DFT results

Q: What does PBEsol+SOC give for MnCo2 (Fd-3m) (at the lattice parameters of TiCo2)?
A: The net moment is 2.24 μB/atom.

Task: estimate the r²SCAN-L result for LaAg5Se4 (C2/m) (at the lattice parameters of LaAg5S4).
Answer: theoretical band gap 0.19 eV